DFT results

Within r2SCAN+rVV10, from the optical spectrum, Ca4Hf5N8 in P-3m1, No. 164 is found to have a free-carrier plasma energy of 3.56 eV. Within r2SCAN, from the optical spectrum, Lu2Pt in Pnma, No. 62 is found to have a free-carrier plasma energy of 2.48 eV. KRu2Ge2 in Fddd, No. 70 was studied in r2SCAN, from the optical spectrum, where its free-carrier plasma energy equals 2.52 eV. Within r2SCAN, from the optical spectrum, CaPtP in P-6m2 is found to have a free-carrier plasma energy of 5.44 eV.